1. SrPt3Si2 (space group P6/mmm), Sb_Si, Sb doping level: 16.7%: HSE density of states within about 0.4 eV of the Fermi level 0.390 states/eV per atom
2. LiH2N, neutral V_Li in a sheet, relative to the pure elements, supercell of 48 atoms: LAK (remark: doubtful: it includes the strain energy of another functional's geometry) defect formation energy 3.37 eV
3. NaNbS6 (space group Cc), neutral He_i, relative to the pure elements, supercell of 32 atoms: PET-OMat-S (machine-learned potential) defect formation energy 0.17 eV
4. phenacite-type Ge3N4, (0001)-oriented surface, 7.7 Å thick: HSE calculated smallest direct gap 2.228 eV
5. HfPdZn4 (space group P4/mmm), (110) surface, 10.6 Å film: r2SCAN+SOC density of states within about 0.2 eV of the Fermi level 0.497 states/eV per atom
6. ordered CrTeBr0.5I0.5 (space group Pmm2): r2SCAN+rVV10 density of states within about 0.2 eV of the Fermi level 0.198 states/eV per atom, spin polarisation near the Fermi level 66.34 %, largest spin moment on one atom 3.333 μB
7. CaCo2SiP (space group I4mm): PBEsol+DMFT largest lasting moment of a d shell in the paramagnet 0.164 μB, largest instantaneous moment of a d shell 1.362 μB, mass enhancement of the quasiparticles 1.315
8. CeIr2Ge2 (space group P4/nmm), (100)-oriented surface, 6.3 Å thick: SevenNet-l3i5 (machine-learned potential) (remark: doubtful: the cell's symmetry or starting geometry may have kept it from a lower structure) surface energy 1.20 J/m²
9. K3ScH5F (space group P1): r2SCAN+rVV10 mean electron mass 1.09 electron masses
10. InGa4Sb5 (space group Imm2), (010) surface, 10.9 Å film: HSE surface energy 0.53 J/m²
11. CdI2 (space group P-3m1), sheet, 1 layer: rVV10 cleavage energy 0.27 J/m²
12. Rh2In2Sn (space group P4/mbm), (100)-oriented surface, 3.5 Å thick: MACE-MPA-0 (machine-learned potential) surface energy 0.95 J/m²
13. Hf2Ti3Al2C3 (space group R-3m), Sc_Ti (3-fold site), on 1 of 12 sublattice sites: SevenNet-l3i5 (machine-learned potential) substitution energy 0.51 eV
14. BaZnTiSe4 (space group P4/nbm), (100)-oriented surface, 16.3 Å thick: HSE calculated band gap 2.65 eV
15. Co4Pd (space group R-3m), (11-20)-oriented surface, 7.6 Å thick: r²SCAN mean distance to the nearest neighbour 2.379 Å, distance between the film's outermost nuclei 6.984 Å, shortest distance between two atoms 2.294 Å
16. A15 V3Ir (space group Pm-3n), Sb substituting for V, 1 in 24: r²SCAN density of states within about 0.4 eV of the Fermi level 0.745 states/eV per atom